- H-covered Si0.5Ge0.5(100)-(2×1) in which both atoms of every dimer carry one H each, methylsilane adsorbed, 1.22 nm² cell: r2SCAN+rVV10 (remark: one random arrangement of the alloy) nearest-neighbor distance from the molecule's Si to surface H 2.98 Å